1. Sn4S2OSe3Te2 [Pm]: PBEsol density of states within about 0.4 eV of the Fermi level 0.247 states/eV per atom
2. Cu4Hg2Si2Te5S3 [P1]: HSE06 computed band gap 1.20 eV